Calculated properties

r2SCAN+SOC predicts that Hf2MgTi [P4/mmm, no. 123] has an average volume per atom of 21.0 Å³ per atom. DSH+SOC predicts that NaPbIrH6 [P3m1] has a calculated VBM–CBM gap of 3.18 eV. DFT-PBEsol predicts that CoIrAg [I4mm] (remark: without LO-TO splitting) has a maximum zone-center phonon frequency (no LO-TO splitting) of 254 cm^-1. DFT-r2SCAN gives F14NbSr2Ta [Pm, no. 6] (-1.5% biaxial strain in the (001) plane) a maximum distance from Ta to its first-shell neighbors of 2.007 Å and a perpendicular strain ε⊥ along the (001) normal of 1.375 %. RPA@r2SCAN predicts that SSeSn [P-3m1, no. 164] has a formation enthalpy of -0.51 eV atom⁻¹. DFT-PBEsol gives AlAs4BGa4N2 [Cm, no. 8] a bulk modulus K of 94 GPa. r2SCAN+D3(BJ)-ATM gives In5RhSc [P4/mmm, no. 123] a formation enthalpy of -0.47 eV atom⁻¹. DFT-HSE06 gives AgCuN2Ti4Zr2 [I4/mmm, no. 139] an average volume per atom of 14.9 Å³ per atom. TPSS gives NbW [P21/m, no. 11] an average volume per atom of 16.8 Å³ per atom. PET-MAD-S 1.6 (machine-learned potential) gives As3BGaIn [Imm2, no. 44] (remark: without LO-TO splitting) a maximum zone-center phonon frequency (no LO-TO splitting) of 571 cm^-1. r2SCAN+SOC predicts that RuPt [I41/amd] has an average volume per atom of 14.3 Å³ per atom. MACE-MPA-0 (machine-learned potential) gives CGeSi10 [P3m1, no. 156] (-0.75% biaxial strain in the (11-20) plane) a total energy per atom referenced to zero strain of 1.116 meV atom⁻¹ and a mean in-plane stress σ∥ (positive = tensile) of -1.262 GPa.